Within r2SCAN, a (101)-oriented YMn4Al8 surface [I4/mmm] (terminated by YMn2Al2 over Al) is found to have a vacuum work function of 3.8 eV.